* trigonal ordered CdS0.75Se0.25 (P3m1, trigonal): DFT-PBEsol volume 26 Å³/atom
* TaWSe4 (C2/m), +3% biaxial strain in the (100) plane, other dimensions held: optB88-vdW (remark: doubtful) mean density of states in a window of roughly ±0.4 eV centred on EF 0.459 states/eV per atom
* LaAl3O6 (P3m1): DFT-PBEsol crystallographic density Dx 4.492 g/cc, mean nearest-neighbour (NN) spacing 1.912 angstrom, lattice parameter a 3.165 angstrom, c 13.46 angstrom, mean distance between the Al site and its first-shell neighbors 1.998 angstrom
* BAl3As4 (Amm2), +1.5% biaxial strain in the (100) plane: PET-OMat-S+D3(BJ) (machine-learned potential) energy difference ΔE with respect to the unstrained lattice 5.116 meV/atom, ⟨σ∥⟩ (tension positive) 2.620 GPa
* Mn2FeNi (P4/mmm): DFT-PBE E_form 0.1 eV/atom
* monoclinic Ir1 Mo1 Si4 Ti2 (Pm, monoclinic): DFT-r2SCAN (remark: doubtful: it includes the strain energy of another functional's geometry) E_form -0.5 eV/atom
* tetragonal strontium tungstate, +1.2% uniaxial strain along [001]: DFT-PBEsol directionally averaged hole effective mass (harmonic mean) 2.401 m_e, energy difference ΔE with respect to the unstrained lattice 0.431 meV/atom, uniaxial normal stress (compression negative) 0.993 GPa
* orthorhombic ordered W0.5Mo0.5N (Imm2, orthorhombic): rev-vdW-DF2 mean density of states in a window of roughly ±0.2 eV centred on EF 0.420 states/eV per atom